crystal, symmetry, system, theory, Bader charge on Tl at the site closest to the fault plane [e], closest thallium–carbon contact at the position nearest the plane of the fault [Å], off-site shift Δr(Tl) at the site closest to the fault [Å], QTAIM charge of Tl at a site remote from the fault [e], distance from Tl to its nearest C neighbor in the bulk-like region far from the fault [Å], off-center displacement of Tl far from the fault [Å]
SiC, #186, "Tl substituting for Si at the (0001) triple Shockley-type stacking fault, (5,3) in Zhdanov notation,, 4H stacking, Zhdanov indices ordered towards the Si face, total charge -1 e", r2SCAN (VASP), 0.8, 2.160, 0.00, 0.8, 2.163, 0.01